Simulation summary

Calculations on tetragonal CuMgAuSiTe4 (I-4, No. 82) with Boltzmann equation in r²SCAN+rVV10 yield a r2SCAN BTE coherent share of κ_lat at 300 K of 19.06 %, a highest-to-lowest directional ratio of lattice thermal conductivity κl at 300 K obtained by solving the BTE with r2SCAN force constants of 1.78, a lattice thermal conductivity along the least conductive direction at 300 K (BTE, r2SCAN) of 0.35 W/m-K, a mean relative spectral width of the phonon modes at 300 K from Boltzmann transport theory at the r²SCAN level of 5.63 % and a Tr(κL)/3 at 300 K from DFT (r2SCAN) and the Boltzmann transport equation of 0.54 W/m-K.

With Boltzmann equation in r²SCAN, we obtain for Li4BaP2 (R-3m) a r2SCAN BTE coherent share of κ_lat at 300 K of 7.56 %, a highest-to-lowest directional ratio of lattice thermal conductivity κl at 300 K obtained by solving the BTE with r2SCAN force constants of 1.29, a lattice thermal conductivity along the least conductive direction at 300 K (BTE, r2SCAN) of 2.62 W/m-K, a mean relative spectral width of the phonon modes at 300 K from Boltzmann transport theory at the r²SCAN level of 2.72 % and an orientationally averaged κ_lat at 300 K from r2SCAN of 3.1 W/m-K.